Simulation summary

TiTaFeCo (F-43m), neutral vacancy on the Ta sublattice (V(Ta)), 32-atom simulation cell, with respect to the elemental phases / PBEsol / formation energy: 2.28 eV
Fr2PdH6 (Fm-3m), neutral vacancy on the H sublattice (V(H)), 36-atom simulation cell, with respect to the elemental phases / r2SCAN+D3(BJ) / formation energy: 0.92 eV
Lu2Te3 (Fddd), neutral Lu vacancy (site 1 of 2), 40-atom cell, Te-rich / HSE06 (remark: doubtful: it includes the strain energy of another functional's geometry) / formation energy: 3.03 eV
PdAu4In2 (Cmmm), neutral vacancy on the Au sublattice (V(Au)) (site 1 of 2), 28-atom simulation cell, with respect to the elemental phases / PBEsol / formation energy: 0.77 eV
ordered MgIn1.5Ga0.5O4 (R-3m), neutral vacancy on the Ga sublattice (V(Ga)), 56-atom simulation cell, with respect to the elemental phases / HSE06 (remark: doubtful: it includes the strain energy of another functional's geometry) / formation energy: 10.29 eV
Y2Ni2Te (P-6m2), neutral vacancy on the Ni sublattice (V(Ni)) (site 1 of 2), 35-atom simulation cell, with respect to the elemental phases / HSE06 (remark: doubtful: it includes the strain energy of another functional's geometry) / formation energy: 0.78 eV
NiAgAl2 (P4/mmm), neutral Ni-on-Ag antisite, 32-atom cell, from the pure elements / PET-OMat-S (machine-learned potential) / formation energy: -0.75 eV
TaRuCoZn (F-43m), neutral vacancy on the Ru sublattice (V(Ru)), 32-atom simulation cell, with respect to the elemental phases / r2SCAN / formation energy: 1.96 eV
Y8Si3PTe4 (R-3m), neutral Te on the Si site (Te(Si)), 32-atom simulation cell, with respect to the elemental phases / HSE06 (remark: doubtful: it includes the strain energy of another functional's geometry) / formation energy: -1.35 eV
La4Ni3Pb4 (R3), neutral Ni on the La site (Ni(La)) (7-fold site), 33-atom simulation cell, with respect to the elemental phases / LDA (remark: doubtful: it includes the strain energy of another functional's geometry) / formation energy: 1.60 eV
CaPt4Al6 (P-6m2), neutral Al-on-Pt antisite (10-fold site), 66-atom cell, from the pure elements / BEEF-vdW (remark: doubtful: it includes the strain energy of another functional's geometry) / formation energy: 1.83 eV
ZnVAlO4 (Imma), neutral vanadium on the Zn site, 28-atom simulation cell, with respect to the elemental phases / r2SCAN / formation energy: -0.87 eV